LaYAgCu [F-43m, no. 216] by PBEsol → elastic modulus C44 24.06 GPa, VRH Poisson's ratio 0.356, isotropic aggregate VP 3.676 km s⁻¹, transverse sound velocity vt of the polycrystalline aggregate 1.737 km s⁻¹, Debye characteristic temperature from elastic data 203.5 K
Cd5S4Se [R-3m, no. 166] by MACE-MPA-0 (machine-learned potential) → elastic modulus C44 30.52 GPa, VRH Poisson's ratio 0.311, isotropic aggregate VP 4.234 km s⁻¹, transverse sound velocity vt of the polycrystalline aggregate 2.219 km s⁻¹, Debye characteristic temperature from elastic data 266.0 K
Au3Ag3Ga [P63/m] by PET-OMat-S (machine-learned potential) → elastic modulus C44 14.49 GPa, VRH Poisson's ratio 0.423, isotropic aggregate VP 3.045 km s⁻¹, transverse sound velocity vt of the polycrystalline aggregate 1.115 km s⁻¹, Debye characteristic temperature from elastic data 144.6 K
CoCu4 [R-3m, no. 166] by MEAM (force field) → elastic modulus C44 45.21 GPa, VRH Poisson's ratio 0.343, isotropic aggregate VP 5.153 km s⁻¹, transverse sound velocity vt of the polycrystalline aggregate 2.522 km s⁻¹, Debye characteristic temperature from elastic data 371.4 K